## single Nb-for-Mo substitution 3.1 Å under the terminating Si plane of tetragonal MoSi2(112)
r2SCAN+rVV10 on rescaled rev-vdW-DF2 geometries results
remark: the same calculation in rev-vdW-DF2 missed its lab check on pure metals
substitutional formation energy E_form (Nb supplied by solid niobium, Mo removed to solid molybdenum): 0.22 eV
ΔE_seg (this site minus the equivalent site at 5.0 Å depth): -0.09 eV

## substitutional H on one Si site 1.9 Å below the Si-terminated TaSi2(10-12) surface, H displaced to one side of the vacant site, energy includes forming the vacancy
rev-vdW-DF2 results
remark: this method missed its lab check on pure metals; metastable, as a structure with a displaced host atom lies over 1 eV lower
replacement energy of Si by H, with ½ H2(g) as the H source and solid Si as the Si reservoir: 2.51 eV
ΔE_seg (this site minus the equivalent site at 4.2 Å depth): 0.14 eV

## Sn substituting for one Ti atom 1.3 Å beneath the Si-terminated (021) surface of C49-TiSi2, axes a < c < b, Sn relaxes off the site
r2SCAN+rVV10 on rescaled rev-vdW-DF2 geometries results
remark: the same calculation in rev-vdW-DF2 missed its lab check on pure metals; the real surface would probably be partly covered by its own adatoms
substitution energy E_sub (Sn from solid α-Sn, Ti to solid Ti): 2.52 eV

## Re on Ta's site in amorphous Ir45Ta55, mean over sites
PBEsol on r2SCAN geometries results
remark: not checked against measurements; a learned potential made the glass; only 2 sites gave a value
substitution energy relative to bulk Re and bulk Ta: -0.01 eV

## S in place of one Sc atom in the top plane of the Sc-terminated ScSi(010) surface, axes c < a < b, S relaxes off the site
rev-vdW-DF2 results
remark: this method missed its lab check on pure metals; metastable, as the impurity lies over 1 eV lower away from the site
substitutional formation energy E_f (μ_S from gaseous H2S minus H2, μ_Sc from bulk solid Sc): 1.00 eV
ΔE_seg (this site minus the equivalent site at 4.8 Å depth): -1.19 eV

## single Ta_Ni substitutional defect in the first atomic layer of ferromagnetic Ni(100)
rev-vdW-DF2 results
remark: this method missed its lab check on pure metals
substitution energy ΔE_sub (Ta source: solid Ta, Ni sink: bulk ferromagnetic Ni): -0.73 eV
ΔE_seg (this site minus the equivalent site at 5.2 Å depth): 0.28 eV

## substitutional Rh replacing one Ti atom at a depth of 4.2 Å beneath the TiN(100) surface
rev-vdW-DF2 results
remark: this method missed its lab check on pure metals
substitutional formation energy E_form (Rh supplied by solid rhodium, Ti removed to solid titanium): 5.79 eV

## Hf on W's site in amorphous Ta40W35Si25, mean over sites
PBEsol on r2SCAN geometries results
remark: not checked against measurements; a learned potential made the glass; only 2 sites gave a value
substitution energy relative to bulk Hf and bulk W: -0.19 eV